Si(100)-(2×1):H with H–Si–Si–H dimers, N atom (in C9H24HfN3; bonded to 2 C and Hf; one of 3 alike) of the adsorbed product of the step Si-H* + Hf(NEtMe)4 → Si-Hf(NEtMe)3* + HNEtMe, surface coverage 0.85 nm⁻²
functional: PBEsol ΔSCF on r2SCAN+rVV10 geometries
remark: not checked against measurements; the product may have lower forms
XPS chemical shift of N 1s referenced to N bonded to 2 C and one Hf in TEMAHf vapor: -0.03 eV